First-principles data

Q: What does RPBE give for magnesium substituted for aluminum at the (112)[1-10] symmetrical tilt grain boundary in theta-CuAl<sub>2</sub> (one segregated atom for every 0.83 nm² of boundary) (remark: not checked against measurements)?
A: The lowest segregation energy, referenced to a substitutional site in bulk CuAl<sub>2</sub> (negative values favour segregation) is -0.36 eV.